DFT results

trigonal PdAuTe₄ (space group P3̄m1) by DFT (r2SCAN) -> root-mean-square band velocity at E_F 8.18 10⁵ m/s, a-axis plasma frequency 6.56 eV, plasma frequency along the b axis 6.56 eV, ω_p (E ∥ c) 6.92 eV
tetragonal Ta₂CoAl₈ (space group P4/mmm) by DFT (r2SCAN) -> root-mean-square band velocity at E_F 5.37 10⁵ m/s, a-axis plasma frequency 5.20 eV, plasma frequency along the b axis 5.20 eV, ω_p (E ∥ c) 3.75 eV
cubic RbIr₄Sb₁₂ (space group Im3̄) by DFT (r2SCAN) -> root-mean-square band velocity at E_F 2.62 10⁵ m/s, a-axis plasma frequency 1.89 eV, plasma frequency along the b axis 1.89 eV, ω_p (E ∥ c) 1.89 eV
rhombohedral HfNbC₂ (space group R3̄m) by DFT (r2SCAN) -> root-mean-square band velocity at E_F 7.10 10⁵ m/s